First-principles data

GaInPAs (space group P3m1), +2.4% (0001) biaxial strain / revPBE / calculated energy band gap: 0.00 eV